Crystal  Space group  Case  Method  Remark  Result
orthorhombic antipolar HfO₂ (space group No. 61, Pbca) containing cadmium on 9.38% of its cation sites and charge-balancing oxygen vacancies on 4.69% of its O sites  -  relaxed lattice parameters and positions (zero stress), one Hf₂₉Cd₃O₆₁ SQS, no configurational averaging  DFT (r2SCAN)  not checked against measurements  min(a_pc, b_pc, c_pc) 5.039 Å; intermediate pseudocubic lattice constant 5.111 Å; longest pseudocubic lattice parameter 5.193 Å
gaseous Co(allyl)  -  name: (allyl)cobalt  r2SCAN-D4//ωB97X-D3(BJ)  not checked against measurements; a ground state's spin is unsure  adiabatic electron affinity 0.91 eV; anion VDE 1.08 eV
Si(001)-2×1 without spectator adsorbates  -  band of the bend of SiH bonded to three Si (2 modes per cell) at the reacting site after the step SiH2* → SiH* + H* (bridging neighbouring atoms of two dimers in one row (Si and Ge)), lateral cell size 2.4 nm²  DFT-PBEsol  not checked against measurements; the product may have lower forms; rough, from few k-points  sum of the two in-plane components of the infrared intensity per cell 360 km/mol
the gas-phase silylation InF3 + SiH4 → In(SiH3)F2 + HF  -  -  r2SCAN-D4//ωB97X-D3(BJ)  not checked against measurements  ΔH‡ (298 K, singlet path, vs. separated reactants) 62.8 kJ mol⁻¹
substitutional Al on the Ti site at the coherent C54 TiSi₂(001)/O-terminated α-quartz SiO₂(0001) interface  -  most stable site, one solute atom per 0.59 nm², matched at 1:1 surface cells, rotated by 0.1°, SiO2 strained by -2.9% and -3.4%, with a the shortest axis and c the longest  DFT (r2SCAN)  an idealized interface, with no sites tried inside the SiO2  nearest O neighbor distance of the Al solute 1.69 Å; Bader charge of the Al solute 2.36 e; V_Vor(Al solute) 13.7 Å3
Al(hfac)(CH3)2 adsorbed on Ru(0001)  -  hfac: hexafluoroacetylacetonate  optB88-vdW//rev-vdW-DF2  the same calculation in rev-vdW-DF2 missed its lab check; some starts fell apart, so it may be short-lived  E_ad (negative = bound) -2.74 eV; formation energy relative to Al(s), CH₄(g), H₂O(g), HF(g) and H₂(g) 5.92 eV
amorphous WO3 with 4.1 OH per nm² (a model of tungsten's native oxide)  -  reaction MoO2(acac)2 → MoO2(acac)* + acac* (MoO2(acac)2 = bis(acetylacetonato)dioxomolybdenum), 1.46 nm² cell, gas at 10 Pa  transition-state theory on HSE06-D3(BJ)//r2SCAN+rVV10  r2SCAN+rVV10 missed its lab check on sticking probabilities; from a constrained structure, not a true saddle; one patch of a glass that a learned potential made; with estimated vibrations  log10 of the net turnover frequency in s⁻¹ at 150 °C, neglecting competing reactions -13.3; log10 of the net turnover frequency in s⁻¹ at 250 °C, neglecting competing reactions -10.6; log10 of the net turnover frequency in s⁻¹ at 350 °C, neglecting competing reactions -9.6; log10 of the net turnover frequency in s⁻¹ at 450 °C, neglecting competing reactions -8.9
bare Cu(111) slab  -  reaction phenol → OPh* + H* (by O-H scission), 0.88 nm² periodic slab, gas held at 10 Pa  transition-state theory on optB88-vdW//r2SCAN+rVV10  r2SCAN+rVV10 missed its lab check on sticking probabilities; assumes that the H is carried off  log10 of the net turnover frequency in s⁻¹ at 150 °C, neglecting competing reactions -1.5; log10 of the net turnover frequency in s⁻¹ at 250 °C, neglecting competing reactions -1.3; log10 of the net turnover frequency in s⁻¹ at 350 °C, neglecting competing reactions -1.1; log10 of the net turnover frequency in s⁻¹ at 450 °C, neglecting competing reactions -0.9
a 6-atom Cu cluster on Mo(110)  -  lowest flat-lying form  r2SCAN+rVV10  -  min. d(Cu–Cu), intracluster 2.52 Å; min. distance to a surface molybdenum atom 2.44 Å; overall charge state of the cluster from Bader charge analysis -1.36 e; total Hirshfeld spin moment of the cluster 0.0 μB; adhesion energy from a single-point free-cluster reference at the supported geometry (positive if bound) 14.44 eV
Ru_Ta in a-Ta₅₀Si₂₀N₃₀  -  mean across local environments, one per site  DFT (r2SCAN)  a learned potential made the glass  q_Bader(Ru) -0.41 e; QTAIM atomic volume of Ru 17.4 Å3; magnetic moment per Ru atom 0.0 μB; nearest-neighbor distance of Ru 2.08 Å
one Cl atom replacing one O atom in a-InGaZnO₄ cooled at a rate of 3 K ps⁻¹  -  oxygen site, original nearest neighbors: Ga 1.84 Å, In 2.06 Å, In 2.12 Å  DFT (r2SCAN)  a learned potential made the glass; not checked against measurements; one site in one model; the ion has left its site, so it's more like an interstitial near a neutral vacancy; includes a lasting rearrangement of the glass  (+1/−1) thermodynamic transition level below the conduction band edge -0.87 eV
the Σ75 (7-51)[11-2] symmetric tilt grain boundary in rock-salt TiN  -  -  DFT (r2SCAN)  not checked against measurements  GB energy 2.356 J/m²; interfacial excess volume per unit area 0.48 Å
hexagonal Zr  P6₃/mmc  -  DFT (r2SCAN)  -  cell length a 3.245 Å; length of lattice vector c 5.156 Å
HfN  Fm-3m  dissolved Ni, rich limits set by the pure elements or spontaneous vacancies, ignoring other compounds  DFT (r2SCAN)  not checked against measurements  Q_int (equilibrium, Hf-rich, from the most stable site) 5.49 eV; Q_int (equilibrium, N-rich, from the most stable site) 5.43 eV
the sublimation Al2(C3H7S)6(s) → Al2(C3H7S)6(g) (C3H7S has SMILES CC(C)[S-])  -  molecular crystal, space group P-1, 1 formula unit per primitive cell, an ordered model of a disordered crystal  r2SCAN+rVV10//rev-vdW-DF2  the same calculation in rev-vdW-DF2 missed its lab check on differences between like compounds  electronic sublimation energy (no vibrational corrections) 168.9 kJ mol⁻¹; sublimation enthalpy at 298 K, estimated as the static lattice energy magnitude minus 2RT 163.9 kJ mol⁻¹
the reaction H2O* + Br* → HBr* + OH* on Si-terminated hexagonal MoSi2(10-11)  -  -  r2SCAN+rVV10//rev-vdW-DF2  the same calculation in rev-vdW-DF2 missed its lab check; the surface itself rearranges  energy barrier measured from the isolated adsorbed reactants 0.60 eV
loss of F⁻ from IrF(CO)₃ on gas-phase electron attachment to leave neutral Ir(CO)₃  -  -  PBE0-D3(BJ)//ωB97X-D3(BJ)  not checked against measurements  thermochemical threshold at 0 K 1.31 eV
short-circuited TiN(111)/Pca2_1-Hf₀.₅Zr₀.₅O₂(001)/TiN(111) heterostructure with each electrode terminated by its Ti plane  -  8 cation planes thick, ordered alloy, rock-salt TiN strained to fit the film, abrupt single-domain model, polarization counted from cubic fluorite, with 1/2 O removed for each outermost cation at its top interface, polarized away from the top interface  spin-polarized r2SCAN+rVV10 on geometries relaxed without spin  not checked against measurements; the film became distorted at an interface; the reference film became distorted at an interface; includes any change in the interface's reconstruction  uncorrected reaction energy for oxygen loss from the stoichiometric interface, referred to O₂ at 0 K 5.73 eV per O removed
β-Ga2O3  C2/m  vacancy of Ga, on the Ga site with 4 O neighbours at a mean 1.84 Å, net spin 3 μB at charge +2 and 2 μB at charge +1  hybrid DFT (HSE06)  the same atoms are lower as another defect; the spin is unsure; from an extrapolated curve; such barriers missed their lab check, and real ones can be far lower  height of the crossing point above the initial-state minimum in the configuration coordinate diagram, electron capture at q = +2 0.82 eV; Marcus barrier height for electron trapping at the defect with charge +2 1.28 eV
single Re atom on freestanding monolayer h-BN with one B vacancy  -  as adsorbed  r2SCAN+rVV10  -  q_Bader(Re) 1.29 e; Hirshfeld moment on Re 1.53 μB; M_tot 2 μB; closest Re–N distance 1.89 Å
Σ9 (111)/(-1-15)[1-10] asymmetric tilt grain boundary in diamond-cubic C  -  -  hybrid DFT (HSE06)  not checked against measurements; the boundary was relaxed in a higher electronic state  GB energy 3.506 J/m²
F interstitial in an amorphous In-Zn mixed oxide (In:Zn = 1:3 by moles of metal)  -  fluoride site at q = -1, F–Zn bond lengths 2.03, 2.09 and 2.26 Å, E_F at the CBM, referenced to ½F₂  DFT (r2SCAN)  a learned potential made the glass; not checked against measurements; one site in one model  defect formation energy, q = -1 -3.08 eV
the reaction Ta(Cp)* → Ta(cyclo[CCHCHCHCH])* + H* on N-terminated ε-TaN(10-11)  -  -  r2SCAN+rVV10//rev-vdW-DF2  this method puts whole depositions too far uphill  reaction energy relative to isolated adsorbed species, without coadsorbate interactions -0.50 eV
LaF₃(0001) slab  -  reaction LaCl* + F* + HCl(g) → LaCl2* + HF(g) at a top La atom (originally bonded to 9 F), lateral cell area of 1.33 nm²  HSE06-D3(BJ)//r2SCAN+rVV10  not checked against measurements  ΔE of ligand uptake -0.28 eV